| formula | symmetry | case | functional | remark | result |
|---|---|---|---|---|---|
| InGaZnO<sub>4</sub> in the amorphous state | - | In atom (with a share of the trapped electrons; neighbours O at 2.11, 2.17 and 2.25 Å; nearest metal Zn at 2.56 Å; 3.93 Å from the defect) at interstitial H (charge -1; as a hydroxyl; nearest metals Ga at 2.3 Å, In at 2.4 Å, Ga at 2.4 Å, Ga at 2.6 Å and In at 3.0 Å) | r²SCAN ΔSCF | not checked against measurements; a learned potential made the glass; metals trap two of the electrons, and in HSE06 such forms are almost never as stable as charge +1; includes a lasting rearrangement of the glass; without the cell's charged background, about 0.2 eV higher per unit of positive charge | In 3d core-level shift (CLS) from the mean In binding energy in the pristine film -0.40 eV |
| densified SiO<sub>2</sub> glass | - | one NH3 molecule, min.-energy site, 1 cell, d(center–nearest atom) = 2.07 Å in pristine glass, min. contact d(H···O) = 1.91 Å | PBE0-D3(BJ) on r²SCAN+rVV10 geometries | not checked against measurements; the glass is a bond-switching model | dissolution energy (referenced to the free gas, negative if favorable) -0.78 eV |
| hydroxylated monoclinic HfO<sub>2</sub>(-111) with 2.3 terminal OH, 2.3 bridging OH and 2.3 H<sub>2</sub>O per nm², with WCl<sub>5</sub> adsorbed | - | not dissociated, surface concentration 0.76E14 cm-2 | ωB97M-V//r²SCAN+rVV10 | not checked against measurements; a bond of the surface opens | binding energy to the surface (negative if bound) -3.41 eV |
| Ru | P63/mmc | free-standing 1.22 nm diameter [0001] nanowire, 37 atoms per repeat, 300 K, current along the wire | r²SCAN | not checked against measurements; magnetic here, unlike the bulk, perhaps spuriously; functionals differ widely on its moments; the k-mesh may miscount a channel | ballistic-limit conductance (chemical potential shift Δμ = -0.2 eV) 12.0 G₀; ballistic-limit conductance (chemical potential shift Δμ = -0.1 eV) 10.6 G₀; ballistic-limit conductance (chemical potential shift Δμ = +0.1 eV) 9.00 G₀; ballistic-limit conductance (chemical potential shift Δμ = +0.2 eV) 10.1 G₀ |
| Si(100)-(2×1) surface with every surface dimer terminated by one F per atom | - | etch step (*Ge)SiF3 + HF(g) → *GeH + SiF4(g) (HF breaking the last Si-Ge back bond; once the site has reacted with 2 F2; Ge in place of two of the site's Si neighbours), A = 1.18 nm² per surface cell | r²SCAN+rVV10 | other bonds change too; the saddle covers only a later part of the step | vibrational zero-point correction to ΔE‡, relative to the first structure on the path -0.11 eV; ZPE(TS) − ZPE(separated reactants) -0.03 eV |